| crystal | case | functional | remark | result |
|---|---|---|---|---|
| melt-quenched amorphous antimony-tellurium-selenium-sulfur (53 at.% Sb, 22 at.% Te, 7 at.% Se and 18 at.% S) | - | r2SCAN+rVV10 | a learned potential made the glass | electronic dielectric constant 17.2; ε(0) 49.4 |
| melt-quenched amorphous Si30.9Al7.5Zr3.3O15.1N43.1 | - | r2SCAN+rVV10 | a learned potential made the glass | ρ 3.217 g/cc; Young's modulus 198.720 GPa; average coordination number of the cations 4.157; average bond distance 1.793 Å; formation energy E_f -1.600 eV per atom |
| amorphous titanium-copper-boron (57 at.% Ti, 33 at.% Cu and 10 at.% B) | - | DFT (r2SCAN) | a learned potential made the glass; this method failed its lab check | total thermal conductivity k (100 K) 1.82 W m-1 K-1; total thermal conductivity k (150 K) 2.56 W m-1 K-1; total thermal conductivity k (200 K) 3.24 W m-1 K-1; total thermal conductivity k (250 K) 3.89 W m-1 K-1; total thermal conductivity k (400 K) 5.80 W m-1 K-1; total thermal conductivity k (500 K) 7.08 W m-1 K-1 |
| melt-quenched amorphous ZrO2 | Co interstitial, mean over sites | hybrid DFT (HSE06) | this method failed its lab check; a learned potential made the glass | effective on-site correlation energy U at charge +3 0.86 eV; effective on-site correlation energy U at charge +2 2.08 eV; effective on-site correlation energy U at charge +1 0.76 eV |